Calculated properties

- BaSrTi$_{2}$O$_{6}$ in R3m: DFT-PBEsol cell length a 5.568 Å, c 13.67 Å, ρ$_{calc}$ 5.654 g/cm³, nearest-neighbor distance averaged over all atoms 2.057 Å
- BaMg$_{2}$P$_{2}$ in P$\bar{3}$m1, +2.25% biaxial strain in the (0001) plane: optB88-vdW (remark: doubtful: the cell isn't fully relaxed) volume 26.0 Å^3/atom
- Bi$_{2}$FeAlO$_{6}$ in C2/m, at 2 GPa: AM05 (remark: doubtful) maximum local spin moment 2.250 μB
- ZrBr2, sheet: DFT (LDA) electron affinity 3.88 eV